{"compound": "Hg3I", "space_group": "I41/amd", "system": "no spin", "method": "r2SCAN+rVV10", "E_f [eV atom⁻¹]": -0.1}
{"compound": "Sr2DyNbO6", "space_group": "P21/c", "method": "r2SCAN meta-GGA", "E_f [eV atom⁻¹]": -3.4}
{"compound": "CaMoB4", "space_group": "P6/mmm", "method": "r2SCAN meta-GGA", "E_f [eV atom⁻¹]": -0.4}
{"compound": "Na3BH4", "space_group": "I-4m2", "method": "r2SCAN meta-GGA", "E_f [eV atom⁻¹]": -0.2}
{"compound": "BaHfN2", "space_group": "P63/mmc", "method": "r2SCAN meta-GGA", "E_f [eV atom⁻¹]": -1.4}
{"compound": "CsZnGaSe3", "space_group": "Amm2", "method": "r2SCAN meta-GGA", "E_f [eV atom⁻¹]": -1.0}
{"compound": "BaAuSi", "space_group": "Immm", "method": "r2SCAN meta-GGA", "E_f [eV atom⁻¹]": -0.7}
{"compound": "PdBr2", "space_group": "Pnnm", "method": "r2SCAN meta-GGA", "E_f [eV atom⁻¹]": -0.4, "experiment": "formation enthalpy -104 kJ/mol (PdCl2 type)"}
{"compound": "Li3TbBi2", "space_group": "P-3m1", "method": "r2SCAN meta-GGA", "E_f [eV atom⁻¹]": -0.8}
{"compound": "LaAu5In", "space_group": "I-4m2", "method": "r2SCAN meta-GGA", "E_f [eV atom⁻¹]": -0.6}
{"compound": "Na2IrO3", "space_group": "C2/m", "method": "r2SCAN meta-GGA", "E_f [eV atom⁻¹]": -1.4}
{"compound": "BiHfCl6", "space_group": "P-1", "method": "r2SCAN+rVV10", "E_f [eV atom⁻¹]": -1.7}
{"compound": "LiMgCd", "space_group": "Pnma", "method": "r2SCAN meta-GGA", "E_f [eV atom⁻¹]": -0.2}
{"compound": "YIrC2", "space_group": "Amm2", "method": "DFT (PBEsol)", "E_f [eV atom⁻¹]": -0.3}
{"compound": "RhPdGa", "space_group": "Pnma", "method": "r2SCAN meta-GGA", "E_f [eV atom⁻¹]": -0.6}
{"compound": "K3Au3Sb2", "space_group": "R-3m", "method": "r2SCAN+rVV10", "E_f [eV atom⁻¹]": -0.5}
{"compound": "Be2P2S6", "space_group": "P-1", "method": "r2SCAN+rVV10", "E_f [eV atom⁻¹]": -0.5}
{"compound": "Hg2Zn2(SO4)3", "space_group": "C2/c", "method": "r2SCAN meta-GGA", "E_f [eV atom⁻¹]": -1.3}
{"compound": "YAgBi2", "space_group": "P4/nmm", "method": "r2SCAN+rVV10", "E_f [eV atom⁻¹]": -0.5}
{"compound": "Th6PtAu2", "space_group": "P-62m", "method": "r2SCAN meta-GGA", "E_f [eV atom⁻¹]": -0.6}
{"compound": "MgTlBiH", "space_group": "P4/nmm", "method": "DFT (PBEsol)", "E_f [eV atom⁻¹]": -0.1}
{"compound": "Li2CrO3", "space_group": "C2/m", "method": "HSE06 hybrid DFT", "E_f [eV atom⁻¹]": -2.1}
{"compound": "SrPd2H3", "space_group": "I4/mmm", "method": "r2SCAN meta-GGA", "E_f [eV atom⁻¹]": -0.5}
{"compound": "ordered Cd0.5Zn0.5SiSb2", "space_group": "I-4", "method": "r2SCAN+rVV10", "E_f [eV atom⁻¹]": 0.0}